Computed values

According to rev-vdW-DF2//r2SCAN+rVV10, the etch step (*O)3Si(OH) + HF(g) → (*O)2SiF(OH) + *OH (HF breaking the Si-O back bond, with a neighbouring group of the surface as the proton's relay) on α-quartz SiO2(10-10) with 7.6 vicinal silanols per nm² (1.31 nm² cell) (remark: r2SCAN+rVV10 missed its lab check on barriers) has an energy barrier from the adsorbed reactants to the transition state of 2.16 eV, a ΔE‡ measured from the separated reactants of 1.53 eV and a reverse activation energy of 1.60 eV. At the r2SCAN meta-GGA level, a Zn atom (bonded to 4 O; 3.48 Å from the defect) at interstitial H (charge -1; as H on metal; nearest metals Zn at 1.8 Å, Ga at 1.8 Å, Zn at 2.2 Å, Zn at 2.5 Å and Zn at 2.7 Å) in amorphous In-Ga-Zn oxide (In:Ga:Zn = 1:1:4) (remark: not checked against measurements; a learned potential made the glass; usually not the lowest form at this charge; without the cell's charged background, about 0.2 eV higher per unit of positive charge; with the core hole its sign may differ) shows an initial-state Zn 1s core-level binding energy shift relative to the Zn average in the defect-free film of 0.13 eV and an initial-state Zn 1s core-level binding energy shift relative to the same atom in the defect-free structure of 0.10 eV. According to r2SCAN meta-GGA, a pair made of the B vacancy and a Si dopant on a B site in c-BN (lowest-energy configuration for each charge state) (remark: not checked against measurements) has a lowest diagonal component of the elastic dipole tensor in its principal axes, for charge state -2 and a Fermi level at the valence band edge (positive if it swells the crystal) of 16.8 eV, a second-largest principal value of the elastic dipole tensor Pij at q = -2 with the Fermi level at the valence band edge (positive sign for expansion) of 23.6 eV and a largest principal value of the elastic dipole tensor in charge state -2 with the Fermi level at the VBM (positive for lattice expansion) of 26.7 eV. At the PBEsol on HSE06 geometries level, a Ta dopant on an Al site in α-Al2O3 (space group R-3c) (charge +1, spin 1/2, about C1 symmetry, nucleus: Al with 6 O at 1.84 to 1.98 Å, 3.29 Å from the atom with the most spin) (remark: the isotropic part lacks core polarization) shows an isotropic hyperfine parameter a for ²⁷Al of 27.7 MHz and a ²⁷Al dipolar hyperfine coupling b (A∥ = a_iso + 2b) of 1.41 MHz.